Simulation summary

Ti3BeO (Cmcm, #63)
functional: r2SCAN meta-GGA
crystal density: 4.53 g/cm^3
ΔE vs. competing phases: -2 meV atom⁻¹
atomisation energy per atom: 5.43 eV atom⁻¹
electronic DOS g(EF): 0.70 per eV per atom

MgGaAt5 (P-1, #2)
functional: r2SCAN+rVV10
crystal density: 6.75 g/cm^3
ΔE vs. competing phases: 34 meV atom⁻¹

Ti3AlP4 (P3m1)
functional: r2SCAN+rVV10
crystal density: 3.72 g/cm^3
ΔE vs. competing phases: 86 meV atom⁻¹
atomisation energy per atom: 5.18 eV atom⁻¹
electronic DOS g(EF): 0.35 per eV per atom

Sr3ZrSe5 (C2/m, #12)
functional: r2SCAN meta-GGA
crystal density: 4.42 g/cm^3
ΔE vs. competing phases: 45 meV atom⁻¹
atomisation energy per atom: 4.70 eV atom⁻¹

YIn2N3 (Pmn21, #31)
functional: r2SCAN meta-GGA
crystal density: 6.50 g/cm^3
ΔE vs. competing phases: 35 meV atom⁻¹
atomisation energy per atom: 4.57 eV atom⁻¹
electronic DOS g(EF): 0.01 per eV per atom

Ti5Cr4 (P-3m1, #164)
functional: r2SCAN meta-GGA
crystal density: 5.42 g/cm^3
ΔE vs. competing phases: 84 meV atom⁻¹
atomisation energy per atom: 4.07 eV atom⁻¹
electronic DOS g(EF): 0.74 per eV per atom

ScGa3O6 (Pna21, #33)
functional: r2SCAN meta-GGA
crystal density: 5.42 g/cm^3
ΔE vs. competing phases: 23 meV atom⁻¹
atomisation energy per atom: 5.47 eV atom⁻¹

Tl2WSe4 (C2, #5)
functional: r2SCAN meta-GGA
crystal density: 7.50 g/cm^3
atomisation energy per atom: 3.62 eV atom⁻¹